## (221) cubic Sn₄Ir₄Ta₃Hf surface in P-43m
r2SCAN results
specific surface energy: 2.1 J m-2